| Formula | Space group | Method | Mean atomic volume [A^3/atom] |
|---|---|---|---|
| tetragonal LaAgMgGa4 | P4/mmm | DFT (PBEsol) | 20.7 |
| tetragonal Na2SeI4 | I4/mmm | SevenNet-0 (machine-learned potential) | 38.3 |
| orthorhombic CsZn2GaSe4 | I222 | DFT (LDA) | 28.1 |
| rhombohedral LiOsF6 | R-3 | DFT (PBEsol) | 13.5 |